First-principles data

PET-OMat-S (machine-learned potential) gives Ba2ZrSnO6 (P4/mmm) (P4/mmm order with 67% unlike pairs) an energy relative to the I4/m order of 6.438 meV/atom.
PW91 predicts that tetragonal strontium magnesium tungstate (P4/mbm) (remark: doubtful: it includes the strain energy of another functional's geometry) has an energy relative to the I4/m order of 180.2 meV/atom.
DFT (PBE) gives Sr2TiSnO6 (P4/mcc) an energy relative to the I4/m order of 7.761 meV/atom.
DFT (PBE) gives tetragonal Sr$_{2}$ZrTiO$_{6}$ (strontium zirconium titanium oxide) (P4/mcc) an energy relative to the I4/m order of 13.06 meV/atom.